clean NiO(100), etch step CHF3(g) → CHF2 (near the surface, with no covalent bond to it) + F (on 1 Ni) (CHF3 breaking its C-F bond), 1.38 nm² cell by r2SCAN+rVV10 (remark: not checked against measurements; its electronic state is in doubt; no Hubbard U) => activation energy from the adsorbed state 2.44 eV, E_TS relative to the separated reactants 2.00 eV, reverse activation barrier, E_a,rev 0.33 eV, largest cumulative energy rise between any state and a later one on the reaction pathway 2.44 eV
Si(111) with a full layer of F, one on each top Si atom, etch step (*Si)3Si• + SF4(g) → (*Si)3SiF + SF3(g) (the dangling bond taking F from SF4), 1.15 nm² cell by HSE06-D3(BJ)//r2SCAN+rVV10 with a CCSD(T) cluster correction (remark: this method missed its lab check on barriers; semilocal DFT tends to lower or remove radicals' barriers) => activation energy from the adsorbed state 0.40 eV, E_TS relative to the separated reactants 0.12 eV, reverse reaction barrier with the products still adsorbed 1.86 eV, overall barrier including desorption (largest rise from any state to a later one) 0.40 eV
clean Cu(100) surface, reaction MoF6 → MoF5* + F*, 1.01 nm² cell by r2SCAN+rVV10 (remark: this method missed its lab check on barriers) => activation barrier from the adsorbed state 0.80 eV, apparent activation energy relative to the separated reactants -1.17 eV
Si0.5Ge0.5(100) (2×1) reconstruction with one Cl on each atom of the dimers, etch step (*Ge)(*GeCl)(*Si)SiCl + HCl(g) → (*GeCl)(*Si)SiCl2 + *GeH (HCl breaking the Si-Ge back bond), 1.22 nm² cell by RPBE//r2SCAN+rVV10 (remark: r2SCAN+rVV10 missed its lab check on barriers; one random arrangement of the alloy) => activation energy from the adsorbed state 2.17 eV, E_TS relative to the separated reactants 2.22 eV, reverse activation barrier, E_a,rev 1.20 eV, largest cumulative energy rise between any state and a later one on the reaction pathway 2.22 eV
clean NiAl(110), reaction HfCl4 → HfCl3* + Cl*, 0.92 nm² cell by rev-vdW-DF2//r2SCAN+rVV10 (remark: r2SCAN+rVV10 missed its lab check on barriers) => activation barrier from the adsorbed state 0.44 eV, apparent activation energy relative to the separated reactants -0.94 eV
hydroxylated In2O3 (bixbyite) (111), 3.4 bridging OH/nm^2, reaction OH* + MeSO3H → O3SMe* + H2O (surface group's replacement), 1.78 nm² cell by rev-vdW-DF2//r2SCAN+rVV10 (remark: not checked against measurements; a barrierless path may exist; a higher saddle may lie on the way; a lower path may exist; the product isn't quite the equation's; the saddle covers only a later part of the step) => activation barrier from the start of the path 0.11 eV, TS energy vs. separated reactants -1.83 eV, reverse activation barrier measured from the adsorbed final state 0.25 eV, overall energy barrier including desorption (largest rise from any state to a later one) 0.90 eV
clean TiN(100), reaction SiH3(nBu) → C4H11Si* + H* (by C-H scission, with the H going to the surface's N; SiH3(nBu) = butylsilane), 1.16 nm² cell by rev-vdW-DF2//r2SCAN+rVV10 (remark: r2SCAN+rVV10 missed its lab check on barriers) => activation barrier from the adsorbed state 1.48 eV, apparent activation energy relative to the separated reactants 0.56 eV
a-Si3N4 surface at coverages of 4.3 nm⁻² for F and 4.3 nm⁻² for NH, reaction N-H* + HfCp(NMe2)3 → N-Hf(C5H5)(NMe2)2* + HNMe2 (HfCp(NMe2)3 = (cyclopentadienyl)tris(dimethylamido)hafnium), 1.16 nm² cell by r2SCAN+rVV10 (remark: this method missed its lab check on barriers; crowded by its periodic images; its edge-sharing tetrahedra may be unusually reactive; one patch of a glass that a learned potential made; other bonds change too; the adsorbed molecule has a nearly broken bond; the slab has a lower form) => activation barrier from the adsorbed state 0.67 eV
amorphous SiO2 functionalized with 4.1 Si-CH3 groups per square nanometer, reaction SiMe3(NMe2) → SiMe3* + NMe2* (opening one of the surface's Si-O bonds; SiMe3(NMe2) = (dimethylamino)trimethylsilane), 1.45 nm² cell by optB88-vdW//r2SCAN+rVV10 (remark: r2SCAN+rVV10 missed its lab check on barriers; a higher saddle may lie on the way; an unconfirmed saddle; may include the release of crowding strain; one patch of a glass that a learned potential made; the slab may have a lower form) => activation barrier from the adsorbed state 1.54 eV, apparent activation energy relative to the separated reactants 0.68 eV
bilayer-stepped 4H-SiC(000-1), otherwise H-saturated, reaction SiH2(g) + CH3* → CH2(SiH3)* (insertion in a surface bond) at a surface Si atom at a step's edge, a neighbouring Si bears H, 2.62 nm² cell by RPBE//r2SCAN+rVV10 (remark: not checked against measurements) => activation energy from the adsorbed state 0.94 eV, barrier for the reverse reaction 2.82 eV
AlN(10-10) with NH2 on every surface Al and H on every surface N, one per atom, reaction N-AlMe(OiPr)* + NH3 + NH3 → N-Al(NH2)(OiPr)* + CH4 + NH3 (co-reactant's ligand exchange; following N-H* + AlMe2(OiPr) → N-AlMe(OiPr)* + CH4; the grafted Al is bonded to one N and one NH2 of the surface), 0.93 nm² cell by ωB97M-V//r2SCAN+rVV10 (remark: r2SCAN+rVV10 missed its lab check on barriers; a higher saddle may lie on the way; the saddle covers only a later part of the step) => activation energy from the adsorbed state 2.64 eV, TS energy vs. separated reactants 1.77 eV, reverse activation barrier measured from the adsorbed final state 2.61 eV, overall energy barrier including desorption (largest rise from any state to a later one) 2.64 eV
otherwise Cl-terminated Ge(001)-(2×1), reaction H* + H* → H2(g) (recombinative desorption) at the two atoms of one dimer (Ge-H and Ge-H), 2.56 nm² cell by rev-vdW-DF2//r2SCAN+rVV10 (remark: r2SCAN+rVV10 missed its lab check on barriers) => E_act 1.85 eV, reverse activation barrier measured from the adsorbed final state 1.01 eV
clean Mo(110) surface, reaction SiMe3Cl → C3H8ClSi* + H* (by C-H scission; SiMe3Cl = chlorotrimethylsilane), 1.12 nm² cell by r2SCAN+rVV10 (remark: this method missed its lab check on barriers) => activation barrier from the adsorbed state 0.58 eV, apparent activation energy relative to the separated reactants -0.22 eV
hydroxylated alpha-Al2O3 (0001) surface with 15.3 bridging OH groups per square nanometre, reaction O-H* + (O)2AlMe* → (O)3Al* + CH4 (later ligand exchange; following O-H* + AlMe3 → O-AlMe2* + CH4 and then O-H* + O-AlMe2* → (O)2AlMe* + CH4; the grafted Al is bonded to one Al, two O and one OH of the surface), 1.37 nm² cell by RPBE//r2SCAN+rVV10 (remark: r2SCAN+rVV10 missed its lab check on barriers) => E_act 2.22 eV
monoclinic HfO2(001) after amination to coverages of 3.8 nm⁻² bridging NH2 and 3.8 nm⁻² bridging OH, reaction BuSH → SBu* + H* (by S-H scission; BuSH = butanethiol), 1.06 nm² cell by optB88-vdW//r2SCAN+rVV10 (remark: r2SCAN+rVV10 missed its lab check on barriers; the slab has a lower form) => activation barrier from the adsorbed state 0.35 eV, apparent activation energy relative to the separated reactants -0.53 eV
clean Ru(0001) surface, reaction [C4H10O3P]H* + MoCl5 → [C4H10O3P]MoCl4* + HCl at a full inhibitor layer of butylphosphonic acid (bound by BuPO3H2 → PC4H10O3* + ½ H2; 5.7 per nm²), 1.57 nm² cell by optB88-vdW//r2SCAN+rVV10 (remark: not checked against measurements; from a constrained structure, not a true saddle; the adsorbed precursor is ionized, so this holds only at about one per cell; the reference layer relaxed to a lower form) => activation barrier from the adsorbed state 4.31 eV